## OsPSb in Pmn2_1, No. 31
GGA-PBEsol results
electron band mass: 0.61 m_e

## Zn2MgBeTe4 in P-42m, No. 111
r²SCAN results
electron band mass: 0.18 m_e

## Sn2Na2O5 in C2/m, No. 12
GGA-PBEsol results
electron band mass: 0.30 m_e

## K2Ca2SbBi in P4mm, No. 99
PBEsol+D3(BJ) results
electron band mass: 0.61 m_e